[r2SCAN meta-GGA] triclinic CoKN₃Np (P1̄, no. 2): electron density of states mass = 3.2 m_e, effective density of conduction states at 300 K = 1.4e+20 per cm³, distance to the next conduction band of its spin = 0.22 eV, hole mass = 1.0 m_e, hole density of states mass = 3.3 m_e, effective density of valence states at 300 K = 1.5e+20 per cm³
[r2SCAN meta-GGA] monoclinic AlAmO₅Ta (C2/c, no. 15): electron density of states mass = 1.6 m_e, effective density of conduction states at 300 K = 5e+19 per cm³, distance to the next conduction band of its spin = 0.12 eV, hole density of states mass = 33 m_e, effective density of valence states at 300 K = 4.7e+21 per cm³, distance to the next valence band of its spin = 0.06 eV
[r2SCAN meta-GGA] KNaSmNbO5 (P4/nmm): electron density of states mass = 0.87 m_e, effective density of conduction states at 300 K = 2e+19 per cm³, distance to the next conduction band = 0.24 eV, hole mass = 1.7 m_e, hole density of states mass = 3.1 m_e, effective density of valence states at 300 K = 1.4e+20 per cm³
[r2SCAN meta-GGA] orthorhombic BiO₄Ta (Pnc2, no. 30): electron density of states mass = 3.3 m_e, effective density of conduction states at 300 K = 1.5e+20 per cm³, distance to the next conduction band = 0.00 eV, hole mass = 1.9 m_e, hole density of states mass = 4.5 m_e, effective density of valence states at 300 K = 2.4e+20 per cm³
[r²SCAN+rVV10] hexagonal Mo₃Se₆Te₂W (P6̄m2, no. 187): electron density of states mass = 2.7 m_e, effective density of conduction states at 300 K = 1.1e+20 per cm³, distance to the next conduction band = 0.00 eV, hole mass = 0.91 m_e, hole density of states mass = 1.7 m_e, effective density of valence states at 300 K = 5.6e+19 per cm³
[r²SCAN+rVV10] monoclinic K₂NpSc₂Se₆ (C2/m, no. 12): electron density of states mass = 5.5 m_e, effective density of conduction states at 300 K = 3.3e+20 per cm³, distance to the next conduction band of its spin = 0.00 eV, hole mass = 5.5 m_e, hole density of states mass = 7.0 m_e, effective density of valence states at 300 K = 4.7e+20 per cm³
[r²SCAN+rVV10] trigonal Rb₂SSe₃Y₂ (P3m1, no. 156): electron density of states mass = 1.4 m_e, effective density of conduction states at 300 K = 4e+19 per cm³, distance to the next conduction band = 0.21 eV, hole mass = 0.87 m_e, hole density of states mass = 2.1 m_e, effective density of valence states at 300 K = 7.8e+19 per cm³
[r²SCAN+rVV10] triclinic C₂I₁₁Sc₆ (P1̄, no. 2): electron density of states mass = 11 m_e, effective density of conduction states at 300 K = 8.7e+20 per cm³, distance to the next conduction band of its spin = 0.00 eV, hole density of states mass = 12 m_e, effective density of valence states at 300 K = 1.1e+21 per cm³, distance to the next valence band of its spin = 0.00 eV